Computed values

* a-InGaZnO4 (cooling rate 270 K/ps), Ga atom (bonded to 4 O; 3.49 Å from the defect) at interstitial H (charge -1; as a hydroxyl; nearest metals Zn at 2.6 Å, In at 2.6 Å, In at 2.7 Å, Ga at 3.0 Å and In at 3.4 Å): r2SCAN meta-GGA (remark: not checked against measurements; a learned potential made the glass; metals trap two of the electrons, and in HSE06 such forms are almost never as stable as charge +1; without the cell's charged background, about 0.2 eV higher per unit of positive charge; with the core hole its sign may differ) initial-state chemical shift of the Ga 1s binding energy from its mean in the defect-free film -0.19 eV, Ga 1s BE shift (initial state only, same atom, defective minus pristine) -0.10 eV